crystal; space group; system; functional; result
NiPd2Sc3; No. 123; -; r2SCAN; electronic DOS in a window of about ±0.2 eV centered on the Fermi energy 0.577 states/eV per atom
IrRu3Sc2; No. 166; -; AM05; electronic DOS in a window of about ±0.2 eV centered on the Fermi energy 0.894 states/eV per atom
HfSc2S4; No. 65; -; HSE06; "electronic DOS in a window of about ±0.2 eV centered on the Fermi energy 0.317 states/eV per atom; shear modulus (VRH average) 55.71 GPa; Young's modulus (Voigt–Reuss–Hill average) 135.8 GPa; Poisson's ratio (Voigt–Reuss–Hill average) 0.218; aggregate compressional wave velocity V_P 5.662 km s⁻¹; isotropic aggregate V_S 3.398 km s⁻¹"
BaHfAu2Ga2; P-6m2; -; SCAN+rVV10; electronic DOS in a window of about ±0.2 eV centered on the Fermi energy 0.429 states/eV per atom
Al2Zn2La; No. 123; using the SrZn2Al2 cell parameters; optPBE-vdW; electronic DOS in a window of about ±0.2 eV centered on the Fermi energy 0.304 states/eV per atom
Bi4AlIn3; No. 160; -; rMS-RPBEl; electronic DOS in a window of about ±0.2 eV centered on the Fermi energy 0.073 states/eV per atom
WTaGe; No. 129; using the TaVGe cell parameters; vdW-DF2; electronic DOS in a window of about ±0.2 eV centered on the Fermi energy 0.538 states/eV per atom
CrB-type YGe; No. 63; +0.8% (001) biaxial strain; LDA; "electronic DOS in a window of about ±0.2 eV centered on the Fermi energy 0.479 states/eV per atom; average Fermi velocity 4.682 10⁵ m/s; E_strain 1.382 meV/atom; average in-plane stress (tensile positive) 1.528 GPa"
Al2Ti; No. 180; -; TM; electronic DOS in a window of about ±0.2 eV centered on the Fermi energy 1.289 states/eV per atom
HgCd3Ti4; No. 139; -; PBEsol+SOC; "electronic DOS in a window of about ±0.2 eV centered on the Fermi energy 1.088 states/eV per atom; maximum local spin moment 0.646 μB; magnitude of the largest atomic orbital magnetic moment 0.012 μB"
Cu2RhMg; No. 139; -; HISS+SOC; "electronic DOS in a window of about ±0.2 eV centered on the Fermi energy 0.367 states/eV per atom; average Fermi velocity 6.491 10⁵ m/s"
PdPt5Ag2; Immm; -0.8% uniaxial strain along [001]; r2SCAN+SOC; electronic DOS in a window of about ±0.2 eV centered on the Fermi energy 0.858 states/eV per atom
hcp Ru; P63/mmc; +2% uniaxial strain along [1-100], other dimensions held; AM05; "electronic DOS in a window of about ±0.2 eV centered on the Fermi energy 0.788 states/eV per atom; average Fermi velocity 6.571 10⁵ m/s; E_strain 9.964 meV/atom; applied uniaxial stress (σ > 0 for tension) 12.00 GPa"
NiTa; No. 129; +0.75% (001) biaxial strain; LDA; "electronic DOS in a window of about ±0.2 eV centered on the Fermi energy 0.572 states/eV per atom; average Fermi velocity 4.329 10⁵ m/s; E_strain 1.578 meV/atom; average in-plane stress (tensile positive) 2.450 GPa"
In2Ga2N3Sb; R3m; -; PBEsol; electronic DOS in a window of about ±0.2 eV centered on the Fermi energy 0.198 states/eV per atom
Co3ZrSi2; No. 191; -; AM05; electronic DOS in a window of about ±0.2 eV centered on the Fermi energy 0.610 states/eV per atom
AgZnScY; No. 99; -; HSE06; "electronic DOS in a window of about ±0.2 eV centered on the Fermi energy 0.554 states/eV per atom; average Fermi velocity 4.211 10⁵ m/s"
TaTiSi2; No. 26; -; r2SCAN; electronic DOS in a window of about ±0.2 eV centered on the Fermi energy 0.492 states/eV per atom
CuYGe; No. 186; -; LDA; electronic DOS in a window of about ±0.2 eV centered on the Fermi energy 0.197 states/eV per atom
TiSc2O; No. 194; using the Sc2ZrO cell parameters; PBEsol+U; electronic DOS in a window of about ±0.2 eV centered on the Fermi energy 0.903 states/eV per atom
CdPtW; No. 129; +3% biaxial strain in (001), no Poisson relaxation; HSE06; "electronic DOS in a window of about ±0.2 eV centered on the Fermi energy 0.433 states/eV per atom; E_strain 40.85 meV/atom; average in-plane stress (tensile positive) 11.51 GPa"
Y2Sc2Se3S; Pm; -3% biaxial strain in the (001) plane; r2SCAN; "electronic DOS in a window of about ±0.2 eV centered on the Fermi energy 0.259 states/eV per atom; E_strain 18.39 meV/atom; average in-plane stress (tensile positive) -4.648 GPa"
RhNiMg4; No. 65; -3% (010) biaxial strain; LDA; "electronic DOS in a window of about ±0.2 eV centered on the Fermi energy 0.379 states/eV per atom; E_strain 12.47 meV/atom; average in-plane stress (tensile positive) -4.316 GPa"
Sc2Te3; C2/c; at 4 GPa; r2SCAN; electronic DOS in a window of about ±0.2 eV centered on the Fermi energy 0.035 states/eV per atom